Computed values

Q: What does r²SCAN give for a TaAu5(10-10) slab (P-62m, hexagonal) (17.1 Å thick layer)?
A: The specific surface energy is 1.34 J/m2.

Q: What does PBEsol give for Zn substituting for Ti in Ti2C (I41/amd) (1 in 16)?
A: The average DOS within approximately ±0.4 eV of the Fermi level is 0.606 states/eV per atom.

Q: What does MACE-MPA-0 (machine-learned potential) give for germanium substituting for aluminum (Ge_Al) in Ta3Ru4Al (P4/mmm, tetragonal) (1 of 4 replaced)?
A: The substitution energy is 1.25 eV.

Task: estimate the LDA result for antimony substituting for tin (Sb_Sn) in MgRuIrSn (F-43m, cubic) (12.5% Sb substitution).
Answer: average DOS within approximately ±0.4 eV of the Fermi level 0.415 states/eV per atom

Q: What does PBEsol give for gallium substituting for niobium (Ga_Nb) in orthorhombic KNbO3 (1 of 6 replaced)?
A: The total magnetization of the cell is 1.907 Bohr magnetons and the maximum spin magnetic moment on a single atom is 0.153 Bohr magnetons.

Q: What does PBEsol give for the (100) surface of InSbSe3 (Pnma) (10.1 Å film)?
A: The E_vac − E_CBM is 4.87 eV.

Q: What does r²SCAN give for the (100) surface of YMnVSi2 (I-4m2) (5.7 Å film) (remark: doubtful)?
A: The net spin moment is 0.94 μB per atom.

Task: estimate the PBEsol result for Ta5VNi2 (P-4m2, tetragonal).
Answer: volume per atom 15.4 Å3/atom

Q: What does r²SCAN give for tellurium substituting for cadmium (Te_Cd) in hexagonal CdS (1 of 24 replaced)?
A: The substitution energy is 3.44 eV.

Q: What does r²SCAN give for yttrium substituting for lanthanum (Y_La) in La2FeSnO6 (R-3, rhombohedral) (1 of 6 replaced) (remark: not the ground state)?
A: The a-axis length is 5.778 angstrom, the lattice parameter c is 13.49 angstrom, the average distance from the dopant site to its 3 nearest neighbors is 2.261 angstrom and the volumetric strain based on volume per atom is -0.527 %.

Q: What does r²SCAN give for Sr2Zn2InGa5 (C2)?
A: The average distance from In to the nearest atom is 2.711 angstrom and the average distance from Ga to the nearest atom is 2.576 angstrom.

Task: estimate the optB88-vdW result for a V3Ir(110) slab (Fm-3m, cubic) (4.2 Å thick layer).
Answer: average DOS within approximately ±0.2 eV of the Fermi level 1.044 states/eV per atom